Simulation summary

Calculations on tetragonal GaIn8Ca2 (P4/mmm, #123) with r²SCAN yield a permittivity at 633 nm (ε1) of -23 and a permittivity at 633 nm (ε2) of 19.
Calculations on orthorhombic Pd2ErSi (Pnma, #62) with r²SCAN yield a permittivity at 633 nm (ε1) of 3.7 and a permittivity at 633 nm (ε2) of 23.
With r²SCAN, we obtain for tetragonal Cu2Hf3Sc (P4mm, #99) a permittivity at 633 nm (ε1) of 1.9 and a permittivity at 633 nm (ε2) of 19.
With r2SCAN+rVV10, we obtain for rhombohedral BiSb3 (R-3m, #166) a permittivity at 633 nm (ε1) of -2.7 and a permittivity at 633 nm (ε2) of 46.